The (0001) surface of Ni2CuGe4 (space group R-3m) (16.2 Å film) was studied in BEEF-vdW, where its work function equals 4.56 eV.